formula  space group  case  theory  remark  highest optical phonon frequency at Γ [1/cm]
Cd₂SbNbAs₄  #25  -  PET-OMAD-S+D3(BJ) (machine-learned potential)  without LO-TO splitting  306
NaYF₄  #166  -  PET-MAD-S 1.6+D3(BJ) (machine-learned potential)  without LO-TO splitting  462
W₂TeSe₃  -  two-dimensional crystal  r2SCAN  without LO-TO splitting  294
CoCu  #194  -  EAM (force field)  without LO-TO splitting  305
CuAu-ordered Ga₂PAs  #115  -  PET-OMAD-S (machine-learned potential)  without LO-TO splitting  340
Pb2ZrTiO6  Pmm2  -  SevenNet-0 (machine-learned potential)  without LO-TO splitting  714
BaSr₂O₃  #164  [0001] axis strained uniaxially by -3%  PBEsol  without LO-TO splitting  424
Mg₃S₂Se  #156  -  r2SCAN  without LO-TO splitting  377
TiTaCSi  #160  -  MACE-MPA-0 (machine-learned potential)  without LO-TO splitting  547
In₂Ga₂PSb₃  #156  -  PET-OMAD-S (machine-learned potential)  without LO-TO splitting  323
ThPd₄Al₈  #139  -  PET-OMat-S (machine-learned potential)  without LO-TO splitting  375
AgInCl₄  #12  -  PET-OMAD-S+D3(BJ) (machine-learned potential)  without LO-TO splitting  295